Computed values

Formula	System	Theory	Remark	q_Bader(Sc) [e]	Total Bader charge on the ligands [e]	Outward movement of the Sc atom [Å]	d_min(Sc–surface) [Å]	CN of Sc to the surface (remaining bonds, excluding ligands)
ScF3(100) at its fivefold site	top Sc atom (originally bonded to 5 F) carrying 2 acnac (the surface has 2 F fewer; acnac = 4-iminopent-2-en-2-olate), 1.62 nm² cell	r2SCAN+rVV10	a state may be metastable; includes a rearrangement of the surface	2.24	-1.25	0.10	1.98	4